Simulation summary

We ran DFT-PBEsol on Zr2Nb3SiCN3 [Cm, monoclinic] (remark: doubtful: the cell and its end members may not have kept one structure) and found that its mixing energy relative to Zr2Nb3C2N3 and Zr2Nb3Si2N3 in the Cm structure is 157.0 meV per atom.